According to r²SCAN, an O atom (neighbours Ga at 1.84 Å (which has 4 O), Zn at 1.92 Å (4 O), In at 2.33 Å (4 O); 3.23 Å from the defect) at an O vacancy (charge +1; the missing O was bonded to 1 In, 1 Ga and 2 Zn; nearest metals In at 1.9 Å, Zn at 2.3 Å, Zn at 2.4 Å, Ga at 2.7 Å and Zn at 3.6 Å) in low-density non-crystalline InGaZnO$_{4}$ (mass density 5.24 g/cm³) (remark: a learned potential made the glass; this form is never the stable one in HSE06) has a net s spin on the atom (in its PAW sphere) of 0.007 electrons and a net p spin on the atom (in its PAW sphere) of 0.063 electrons.